Computed values

Crystal  Space group  Case  Theory  Remark  Top optical phonon [cm⁻¹]
trigonal Bi$_4$As$_2$Se$_3$  P$\bar{3}$m1  -3% strain applied along the [1$\bar{1}$00] axis  HSE06+D3  without LO-TO splitting  189